First-principles data

C28H26N4O10S2 in P-1; r2SCAN+rVV10; number of electrons in occupied 2p states per C atom 2.6; DOS-weighted average of E − E_VBM over occupied C 2p states -5.15 eV; number of electrons in occupied 1s states per H atom 0.6; DOS-weighted average of E − E_VBM over occupied H 1s states -5.84 eV; number of electrons in occupied 2p states per O atom 4.8; DOS-weighted average of E − E_VBM over occupied O 2p states -2.95 eV
ZnNiMnF6 in P-31c; r2SCAN+U; electric field gradient Vzz at F -7.95 ×10²¹ V/m²; EFG asymmetry parameter η at the F site 0.40
Sr3NiAu intermetallic in C2/m; r2SCAN; absolute local spin moment on Ni including SOC 0.19 μ_B; net spin moment with SOC 0.14 μB per formula unit
Zr7In3 intermetallic in C2/m; r2SCAN; Re εr at 633 nm wavelength -1.4; imaginary part of the dielectric function at 633 nm 21
silver vanadium iodide (AgVI4) in C2/m; r2SCAN+U+rVV10; absolute local spin moment on V including SOC 2.47 μ_B; net spin moment with SOC 2.09 μB per formula unit
PdPt9Al2 intermetallic in P4/mmm; r2SCAN; mean atomic volume 15 Å³/atom
NiPd2Pt3 intermetallic in C2/c; r2SCAN; electric field gradient Vzz at Ni -1.93 ×10²¹ V/m²; EFG asymmetry parameter η at the Ni site 0.33; unsigned quadrupole coupling constant (QCC) of Ni 7.57 MHz; highest nuclear quadrupole resonance frequency of nickel 3.85 MHz; electric field gradient Vzz at Pd 1.48 ×10²¹ V/m²; EFG asymmetry parameter η at the Pd site 0.86
MgIn2Sn2 in P4/mbm; r2SCAN; ρλ along the worst axis 14.9 ×10⁻¹⁶ Ω m²
C15 NbCo2 in Fd-3m; r2SCAN; magnetic Curie temperature 728 K; mean-field ordering temperature 949 K; paramagnetic Curie temperature θp 949 K; magnon energy bandwidth 436 meV
Zr2Ni17 intermetallic in R-3m; r2SCAN; formation energy -0.1 eV/atom
Sc2TiN3 in I4/mmm; r2SCAN; Sc 3d partial density of states at the Fermi level per eV per Sc atom 0.20; Ti 3d partial density of states at the Fermi level per eV per Ti atom 0.71; N 2p partial density of states at the Fermi level per eV per N atom 0.070
titanium rhodium aluminum carbide (Ti3RhAl2C) in Fd-3m; r2SCAN; Re εr at 633 nm wavelength 0.40; imaginary part of the dielectric function at 633 nm 17